When W<sub>2</sub>Mg<sub>2</sub>K<sub>2</sub>O<sub>9</sub> (P321) is calculated with r²SCAN+rVV10, the bulk modulus is 86 GPa.